Calculated properties

compound & symmetry & method & atomic volume [Å^3/atom] \\
\hline
scandium gallium nitride ScGaN2 & P3m1, #156 & GGA-PBE & 13.2 \\